First-principles data

We ran DD-PBE0 on Ca$_{2}$SSe (R$\bar{3}$m, No. 166) and found that its calculated smallest direct gap is 4.227 eV.
When ScGa$_{5}$N$_{6}$ (P$\bar{4}$m2, No. 115) (constrained to the ScAl$_{5}$N$_{6}$ lattice) is calculated with DFT-LDA, the calculated smallest direct gap is 2.457 eV.
We ran RS-DDH on InAl$_{2}$N$_{3}$ (P$\bar{3}$m1, No. 164) and found that its calculated smallest direct gap is 4.200 eV.
When Ag3TiF7 (R3m) (+2% uniaxial strain along [11-20]) is calculated with hybrid DFT (HSE06), the calculated smallest direct gap is 3.447 eV.
We ran rev-vdW-DF2 on Al$_{3}$PAs$_{2}$ (Imm2, No. 44) and found that its calculated smallest direct gap is 1.569 eV.
When CsKBr$_{2}$ (R$\bar{3}$m, No. 166) (3 GPa) is calculated with DFT (PBEsol), the calculated smallest direct gap is 4.621 eV.
We ran SCAN on ZrFeIrIn (F$\bar{4}$3m, No. 216) and found that its calculated smallest direct gap is 0.284 eV.
When YCuOTe (P4/nmm, No. 129) (constrained to the LaCuOTe lattice) is calculated with TASK, the calculated smallest direct gap is 2.396 eV.